DFT results

Within mBEEF, the (001) surface of RuRh4 (I4/m) (7.5 Å film) (remark: doubtful: it includes the strain energy of another functional's geometry) is found to have a specific surface energy of 2.69 J/m².
Y5Ga2Ge2 (Cm) was studied in GGA-PBEsol, where its atomic volume equals 23.4 Å³ per atom.
A neutral Pd vacancy in Pd3TlH (Pm-3m) (40-atom cell) was studied in HSE, where its density of states within about 0.4 eV of the Fermi energy equals 0.072 states/eV per atom.
Within BEEF-vdW, the (100) surface of BaAl2S4 (I422) (7.7 Å film) is found to have an electron affinity of 3.33 eV.
The (110) surface of La5Zn4Al (P4/mmm) (10.4 Å film) was studied in r²SCAN, where its specific surface energy equals 0.81 J/m².
Within SevenNet-l3i5 (machine-learned potential), CoAu5 (P4/mmm) (remark: without LO-TO splitting) is found to have a highest-frequency Γ mode without LO–TO splitting of 185 1/cm.
As measured, Ga0.75Al0.25N (alloy) has an optical gap of 4.2 eV (film, nanostructure, 10 K, approximate absorption edge, waveguide layer in GaN quantum dot heterostructure, photoluminescence excitation). A carbon-on-nitrogen substitution (CN) (site 4 of 4) in ordered Ga0.75Al0.25N (R3m) (1 in 16) was studied in r2SCAN+D3(BJ), where its calculated largest gap near E_F equals 2.142 eV and its calculated ε(lowest unoccupied) − ε(highest occupied) equals 0.000 eV.
The (110) surface of MgAg2TeSe4 (Imma) (5.6 Å film) was studied in GGA-PBEsol, where its specific surface energy equals 0.26 J/m².
Within GGA-PBEsol, IrRhCuSi (F-43m) is found to have a density of states within about 0.4 eV of the Fermi energy of 0.434 states/eV per atom.
Within GGA-PBEsol, a (100) thin film of BeTl2SiTe4 (about 8 Å thick (on the ordered crystal's own axes), with S for the outermost Te) is found to have an E_vac − E_VBM of 5.79 eV.
A titanium-on-copper substitution (TiCu) in chalcopyrite CuGaTe2 (1 in 8) was studied in r²SCAN, where its a-axis lattice constant equals 6.086 Å, its c-axis lattice parameter equals 12.12 Å, its avg. dopant–NN distance (4 neighbors) equals 2.731 Å and its volumetric strain based on volume per atom equals 2.694 %.
MoCrC2 (P-3m1) was studied in r²SCAN, where its a-axis lattice constant equals 5.662 Å and its c-axis lattice parameter equals 5.451 Å.
Neutral antisite gallium on the hafnium sublattice (GaHf) (site 1 of 2) in Hf4GaAsN2 (P-6m2) (32-atom cell, from the pure elements) was studied in GGA-PBEsol, where its E_form equals 4.16 eV.
O substituting for C in Ti3TaC (C2/m) (1 in 6) was studied in HSE, where its density of states within about 0.4 eV of the Fermi energy equals 0.608 states/eV per atom.
Within PBEsol+DMFT, Mg2RhAl3 (R-3m) is found to have a long-time d-shell moment in the paramagnet (maximum over sites) of 0.019 μB and a maximum short-time (τ = 0) d-shell moment of 1.049 μB.
Within HSE03, the (100) surface of LiLaSn2 (Cmcm) (11.3 Å film) (remark: doubtful: it includes the strain energy of another functional's geometry) is found to have a specific surface energy of 0.81 J/m².